Bi2S3, two-dimensional (2D) nanosheet, -1% biaxial strain in its plane by DFT (PBEsol) -> orientationally averaged effective hole mass (harmonic average) 0.867 mₑ, E(ε) − E(0) 1.770 meV atom⁻¹, avg. in-plane σ_2D (tension > 0) -0.991 N/m
WSnO5 [Pm, monoclinic], +2.25% biaxial strain in the (010) plane by rSCAN -> orientationally averaged effective hole mass (harmonic average) 2.012 mₑ
BiCdBaF [P4/nmm, tetragonal] by DFT (PBE) (remark: doubtful: the gap is so narrow that the bands may be inverted) -> orientationally averaged effective hole mass (harmonic average) 0.210 mₑ
In4TeSeS2, sheet, +2% uniaxial strain in its plane, at right angles to a shortest lattice vector, other dimensions held by DFT (PBEsol) -> orientationally averaged effective hole mass (harmonic average) 3.064 mₑ
ordered Li2TiSi0.5Ge0.5O5 [P-4m2, tetragonal], +1.2% biaxial strain in the (001) plane by DFT (PBEsol) -> orientationally averaged effective hole mass (harmonic average) 1.481 mₑ, E(ε) − E(0) 1.551 meV atom⁻¹, ⟨σ_∥⟩ (tension positive) 2.090 GPa
O3-NiO2, +2.4% biaxial strain in the (0001) plane by PBE+D3(BJ) (remark: doubtful) -> orientationally averaged effective hole mass (harmonic average) 3.876 mₑ
LaSrRbTeO6 [F-43m, cubic] by SCAN (remark: doubtful) -> orientationally averaged effective hole mass (harmonic average) 1.998 mₑ
WNiO4 [P2/c, monoclinic], -0.75% uniaxial strain along [001] by PBEsol+U (remark: doubtful) -> orientationally averaged effective hole mass (harmonic average) 1.626 mₑ
PdNa2C2 [P-3m1, trigonal], +1.2% biaxial strain in the (0001) plane by WC (remark: doubtful) -> orientationally averaged effective hole mass (harmonic average) 0.749 mₑ
ordered PbS0.25Se0.25Te0.5 [Pmm2, orthorhombic], -0.8% biaxial strain in the (001) plane by optB86b-vdW -> orientationally averaged effective hole mass (harmonic average) 0.124 mₑ
ordered Mg0.5Cd0.5Te [P3m1, trigonal], +3% shear strain between [1-100] and [0001] by DFT (PBE) -> orientationally averaged effective hole mass (harmonic average) 0.297 mₑ, E(ε) − E(0) 1.050 meV atom⁻¹, τ 0.316 GPa
vacancy-ordered double perovskite Cs2SnCl6 [Fm-3m], +2.4% biaxial strain in the (001) plane by r2SCAN meta-GGA (remark: doubtful) -> orientationally averaged effective hole mass (harmonic average) 1.980 mₑ
TaBiPb2O6 [R-3, rhombohedral] by DFT (PBE) (remark: doubtful) -> orientationally averaged effective hole mass (harmonic average) 0.505 mₑ
Ta3VO10 [Amm2] by DFT (PBEsol) (remark: doubtful) -> orientationally averaged effective hole mass (harmonic average) 4.204 mₑ
Li2ScBiS4 [C2/m] by r2SCAN meta-GGA -> orientationally averaged effective hole mass (harmonic average) 0.691 mₑ
ordered Ge0.25Si0.75 [Cm, monoclinic], -1% uniaxial strain along [001] by RPBE -> orientationally averaged effective hole mass (harmonic average) 0.269 mₑ
Li3AlH6 [R-3], +3% uniaxial strain along [0001], other dimensions held by MS2 -> orientationally averaged effective hole mass (harmonic average) 1.030 mₑ
W2MoO9 [Cmmm] by DFT (PBE) (remark: doubtful: the gap is so narrow that the bands may be inverted) -> orientationally averaged effective hole mass (harmonic average) 1.921 mₑ
ScInO3 [R3c], on the lattice of ScBiO3 by mBJ (remark: doubtful) -> orientationally averaged effective hole mass (harmonic average) 3.550 mₑ
ordered Hf0.25Ti0.75O2 [Cmmm, orthorhombic], -1.5% biaxial strain in the (100) plane by GLLB-SC -> orientationally averaged effective hole mass (harmonic average) 2.313 mₑ
LiAsZr2O6 [P4/mmm, tetragonal] by DFT (PBE) (remark: doubtful) -> orientationally averaged effective hole mass (harmonic average) 1.841 mₑ
ordered Ga0.25Al0.75As0.25Sb0.75 [Cm, monoclinic] by DFT (PBEsol) -> orientationally averaged effective hole mass (harmonic average) 0.127 mₑ
ordered Ba0.5Sr0.5Hf0.5Zr0.5O3 [F-43m, cubic] by DFT (PBE) (remark: doubtful) -> orientationally averaged effective hole mass (harmonic average) 1.189 mₑ
ordered Hf0.5Zr0.5O2 [Pmmn, orthorhombic], -3% biaxial strain in the (001) plane by revTPSS -> orientationally averaged effective hole mass (harmonic average) 1.071 mₑ